Compound	Symmetry	Method	Result
K2SrPbF8	P2/m	r2SCAN	electron mass (along a) 1.0 m_e; electron mass (normal to the ab plane) 2.0 m_e; electron mass (along b) 2.2 m_e
Mo2TeSe3	P-6m2	r2SCAN+rVV10	electron mass (in the ab plane) 0.52 m_e; electron mass (along c) 19 m_e
Na2InF5	Cmcm	r2SCAN	electron mass (along a) 0.62 m_e; electron mass (along c) 0.65 m_e; electron mass (along b) 0.74 m_e
ZnFe2Cl8	#12	r2SCAN+U+rVV10	electron mass (at 2° from c) 5.5 m_e; electron mass (at 2° from the normal to the bc plane) 43 m_e
AgCr3O8	#12	r2SCAN+U	electron mass (along a) 5.2 m_e; electron mass (along b) 8.5 m_e; electron mass (normal to the ab plane) 11 m_e
NaBiO2	C2/c	r2SCAN	electron mass (at 14° from the normal to the bc plane) 0.28 m_e; electron mass (along b) 0.41 m_e; electron mass (at 14° from c) 0.85 m_e
KLiFe2Br8	#147	r2SCAN+U+rVV10	electron mass (in the ab plane) 18 m_e; electron mass (along c) 48 m_e
CuCdAlS3	#8	r2SCAN	electron mass (along b) 0.21 m_e; electron mass (at 5° from a) 0.23 m_e; electron mass (at 5° from the normal to the ab plane) 0.23 m_e
CuTaS3	P21/m	r2SCAN+rVV10	electron mass (along b) 0.31 m_e; electron mass (along a) 0.45 m_e
K3TcO3	#63	r2SCAN	electron mass (along b) 11 m_e; electron mass (along c) 22 m_e; electron mass (along a) 24 m_e
Tl3Bi2PuSe6	#12	r2SCAN+rVV10	electron mass (at 7° from [10−1]) 0.24 m_e; electron mass (along b) 1.1 m_e; electron mass (at 12° from [101]) 1.6 m_e
Ca4P2Te	I-42d	r2SCAN+rVV10	electron mass (in the ab plane) 1.6 m_e; electron mass (along c) 1.5 m_e
SiPBr	Pmn21	r2SCAN+rVV10	electron mass (along a) 0.13 m_e; electron mass (along c) 1.3 m_e; electron mass (along b) 11 m_e
Ca2BiO2(AsO4)	#36	r2SCAN	electron mass (along c) 0.49 m_e; electron mass (along a) 0.91 m_e; electron mass (along b) 7.5 m_e
Ag2ZnO4	#88	r2SCAN	electron mass (in the ab plane) 2.2 m_e; electron mass (along c) 1.7 m_e
InGa2Cl7	#33	r2SCAN+rVV10	electron mass (along c) 2.3 m_e; electron mass (along b) 3.0 m_e; electron mass (along a) 3.5 m_e
CsCdNpTe3	#63	r2SCAN+rVV10	electron mass (along a) 1.5 m_e; electron mass (along c) 2.4 m_e; electron mass (along b) 23 m_e
Rb3Cd2Br3Cl4	Immm	r2SCAN+rVV10	electron mass (along b) 0.29 m_e; electron mass (along a) 0.35 m_e; electron mass (along c) 2.4 m_e
NbO(N2H6)F5·H2O	#62	r2SCAN+rVV10	electron mass (along b) 12 m_e; electron mass (along a) 40 m_e
Rb3V(PO4)2	#164	r2SCAN+U	electron mass (in the ab plane) 3.4 m_e
Sr2Si2Se5	P21/c	r2SCAN+rVV10	electron mass (at 23° from the normal to the bc plane) 0.93 m_e; electron mass (along b) 0.96 m_e; electron mass (at 3° from [10−1]) 2.5 m_e
Gd3CoAlS7	#173	r2SCAN	electron mass (in the ab plane) 27 m_e; electron mass (along c) 4.0 m_e
MnPoI6	P-31m	r2SCAN+U+rVV10	electron mass (in the ab plane) 0.85 m_e; electron mass (along c) 0.41 m_e
C4H10O2SSn	#62	r2SCAN+rVV10	electron mass (along b) 0.48 m_e; electron mass (along c) 0.66 m_e; electron mass (along a) 0.68 m_e